DFT results

When thermal ALD of RhAl on Al/Rh-terminated RhAl(110) from RhCl3, then Al(C2H5)3 (doses: 10 Pa for 2 s then 100 Pa for 10 s, with 5 s purges) is calculated with a mean-field microkinetic model on rev-vdW-DF2 (worse than guessing on published processes) (remark: this model missed its lab check; growth from the precursor alone may be false; saturation is unsure, as dense layers rebuild the surface; no growth of RhAl; that may be false, as this functional puts deposition too far uphill; growth may be false, as a reactant would probably just condense; deposition starts late, within 200 more cycles), the net per-cycle Al growth at 100 °C is 0.00 atoms/nm² and the net per-cycle Rh growth at 100 °C is 0.00 atoms/nm². When thermal ALD of NiAl on Al/Ni-terminated NiAl(110) using Ni(PF3)4, Al(CH3)2Cl and H2 in sequence (doses: 10 Pa for 2 s then 100 Pa for 10 s then 100 Pa for 10 s, with 5 s purges) is calculated with a mean-field microkinetic model on r²SCAN+rVV10//rev-vdW-DF2 (worse than guessing on published processes) (remark: this model missed its lab check; saturation is unsure, as dense layers rebuild the surface; no growth of NiAl, with solid C favoured; that may be false, as this functional puts deposition too far uphill), the net per-cycle Al growth at 100 °C is 0.00 atoms/nm² and the net per-cycle Ni growth at 100 °C is 0.00 atoms/nm². We ran a mean-field microkinetic model on rev-vdW-DF2 (worse than guessing on published processes) on the TiCl4/Al(CH3)3 thermal ALD process for TiAl on Al-terminated γ-TiAl(110) (doses: 10 Pa for 2 s then 100 Pa for 10 s, with 5 s purges) (remark: this model missed its lab check; saturation is unsure, as dense layers rebuild the surface; no growth of TiAl, with solid TiC favoured; that may be false, as this functional puts deposition too far uphill; not yet steady) and found that its net per-cycle Al growth at 100 °C is 0.00 atoms/nm², its net per-cycle Ti growth at 100 °C is 0.00 atoms/nm², its net per-cycle Al growth at 300 °C is 0.033 atoms/nm² and its net per-cycle Ti growth at 300 °C is 0.00 atoms/nm². We ran a mean-field microkinetic model on rev-vdW-DF2 (worse than guessing on published processes) on thermal ALD of CoAl on Al/Co-terminated CoAl(110) from Co(acac)2, then Al(CH3)3 (doses: 10 Pa for 2 s then 100 Pa for 10 s, with 5 s purges, acac: acetylacetonate) (remark: this model missed its lab check; the model has no sink for the precursor's carbon, so any that stays limits growth; no growth of CoAl, with solid C favoured; that may be false, as this functional puts deposition too far uphill) and found that its net per-cycle Al growth at 400 °C is 0.00 atoms/nm² and its net per-cycle Co growth at 400 °C is 0.00 atoms/nm². When the Al3Sc film grown by thermal ALD from sequential ScBr3 and AlH(CH3)2 exposures, in that order, on Al/Sc-terminated Al3Sc(111) (doses: 10 Pa for 2 s then 100 Pa for 10 s, with 5 s purges) is calculated with a mean-field microkinetic model on RPBE//rev-vdW-DF2 (worse than guessing on published processes) (remark: this model missed its lab check; saturation is unsure, as dense layers rebuild the surface; growth, off the film's composition, with solid C favoured; the co-reactant alone keeps depositing its own metal), the net per-cycle Al growth at 200 °C is 11 atoms/nm² and the net per-cycle Sc growth at 200 °C is 0.31 atoms/nm². We ran a mean-field microkinetic model on RPBE//rev-vdW-DF2 (worse than guessing on published processes) on thermal ALD of Al3Ta on Al-terminated Al3Ta(110) from TaCp(CO)4, then Al(N(CH3)2)3, then H2 (doses: 10 Pa for 2 s then 100 Pa for 10 s then 100 Pa for 10 s, with 5 s purges) (remark: this model missed its lab check; the model has no sink for the precursor's carbon, so any that stays limits growth; no growth of Al3Ta, with solid AlN favoured; that may be false, as this functional puts deposition too far uphill) and found that its net per-cycle Al growth at 100 °C is 0.00 atoms/nm² and its net per-cycle Ta growth at 100 °C is 0.00 atoms/nm². We ran a mean-field microkinetic model on r²SCAN+rVV10//rev-vdW-DF2 (worse than guessing on published processes) on thermal ALD of RuAl on Al-terminated RuAl(100) from Ru(EtCp)2, then Al(CH3)2Cl, then H2 (doses: 10 Pa for 2 s then 100 Pa for 10 s then 100 Pa for 10 s, with 5 s purges) (remark: this model missed its lab check; depends on steps whose barriers are unknown; the model has no sink for the precursor's carbon, so any that stays limits growth; no growth of RuAl, with solid C favoured; that may be false, as this functional puts deposition too far uphill; not yet steady) and found that its net per-cycle Al growth at 200 °C is 0.0055 atoms/nm² and its net per-cycle Ru growth at 200 °C is 0.00 atoms/nm². We ran a mean-field microkinetic model on optB88-vdW//rev-vdW-DF2 (worse than guessing on published processes) on thermal ALD of IrAl on Al/Ir-terminated IrAl(110) from Ir(CH2CHCH2)3, then Al(CH3CH(CH2)CH3)3 (doses: 10 Pa for 2 s then 100 Pa for 10 s, with 5 s purges) (remark: this model missed its lab check; the model has no sink for the precursor's carbon, so any that stays limits growth; the cycles deposit an excess of the co-reactant's metal, with solid C favoured; the co-reactant alone keeps depositing its own metal) and found that its net per-cycle Al growth at 300 °C is 1.1 atoms/nm² and its net per-cycle Ir growth at 300 °C is 0.0050 atoms/nm². We ran a mean-field microkinetic model on optB88-vdW//rev-vdW-DF2 (worse than guessing on published processes) on thermal ALD of Al3Ti on Al-terminated Al3Ti(110) from Ti(N(CH3)2)3Cp, then AlH(CH3)2 (doses: 10 Pa for 2 s then 100 Pa for 10 s, with 5 s purges) (remark: this model missed its lab check; the model has no sink for the precursor's carbon, so any that stays limits growth; the cycles deposit an excess of the co-reactant's metal, with solid C favoured; the co-reactant alone keeps depositing its own metal) and found that its net per-cycle Al growth at 100 °C is 120 atoms/nm² and its net per-cycle Ti growth at 100 °C is 0.00 atoms/nm². When thermal ALD of CuAl2 on Al-terminated θ-CuAl2(001) from Cu(acac)2, then Al(C2H5)3 (doses: 10 Pa for 2 s then 100 Pa for 10 s, with 5 s purges, acac: acetylacetonate) is calculated with a mean-field microkinetic model on rev-vdW-DF2 (worse than guessing on published processes) (remark: this model missed its lab check; the precursor already loosens a ligand as it lands; the model has no sink for the precursor's carbon, so any that stays limits growth; saturation is unsure, as dense layers rebuild the surface; no growth of CuAl2, with solid Al2O3 favoured; that may be false, as this functional puts deposition too far uphill), the net per-cycle Al growth at 200 °C is 0.00 atoms/nm² and the net per-cycle Cu growth at 200 °C is 0.00 atoms/nm².